GGA-PBEsol run on omega-Zr (0001) surface, 5.2 Å slab finished: vacuum work function = 3.85 eV; vs measured: Zr (phase not stated): work function 4.12 eV (thermal work function, thermionic)
GGA-PBEsol run on Ge2SSe, ultrathin sheet, in-plane strain εxx = εyy = -1.2% finished: valence band maximum below the vacuum level = 4.64 eV
HSE06@PBE run on LiZnP, (110) thin film, roughly 14 Å in thickness, outermost Li sites occupied by In finished: computed direct band gap = 1.444 eV
HSE06@PBE run on t-ZrO2 finished: computed VBM–CBM gap = 6.11 eV; vs measured: band gap 5.8 eV (tetragonal)